First-principles data

Crystal	Space group	Method	Result	experimental value
CuGaSnSe4	I-4	HSE06 with spin-orbit coupling	excess of the least direct gap over the band gap by HSE06 with spin-orbit coupling 0.00 eV; narrowing of HSE06's band gap by spin-orbit coupling 0.10 eV	-
LaMoN2H	P4/mmm	r²SCAN	shear modulus 107 GPa; Young's modulus 274 GPa	-
Mn3SeS2	Cmc2_1	r²SCAN	density 3.78 g/cm³; energy above competing phases 6 meV/atom; cohesive energy 4.08 eV/atom	-
PdTi2O6	P-31m	r2SCAN+rVV10	formation energy -2.2 eV per atom	-
Na2Al3F11	Cmcm	r2SCAN+rVV10	bulk modulus 68 GPa	-
NaYBr4	I4_1/a	optB86b-vdW	volume 29 Å³ per atom	-
GePN3	P2_1	r²SCAN	density 4.05 g/cm³; cohesive energy 4.60 eV/atom	-
CaBr2	C2/c	r2SCAN+rVV10	density 3.32 g/cm³; energy above competing phases 20 meV/atom; cohesive energy 4.00 eV/atom	CaBr2 (Pnnm): density = 3.353 g/cm³ (given as specific gravity), cohesive energy = 257.3 kcal/mol (experimental atomization energy per formula unit)